We ran r2SCAN on the Zn8Ge4Si4SbP15(2-10) surface (P1) and found that its surface energy is 0.88 J/m2. When the AlTaO4(001) surface (Pbcn) is calculated with r2SCAN, the surface energy is 1.36 J/m2. When the Cu2ZnSiSeS3(010) surface (Pc) is calculated with r2SCAN, the surface energy is 0.37 J/m2. When the Mg18Zn8FeO27(11-1) surface (C2/m) is calculated with r2SCAN, the surface energy is 1.00 J/m2. We ran r2SCAN on the ZrOs2(10-13) surface (P6_3/mmc) and found that its surface energy is 2.78 J/m2. When the (103) surface of In4GeAs2S (I-4) is calculated with r2SCAN+rVV10, the surface energy is 0.74 J/m2. We ran r2SCAN on the ScWN3(010) surface (C2/c) and found that its surface energy is 1.37 J/m2. We ran r2SCAN+rVV10 on the Cu2CdGeTe2Se2(31-1) surface (C2) (remark: may be polar) and found that its surface energy is 0.54 J/m2.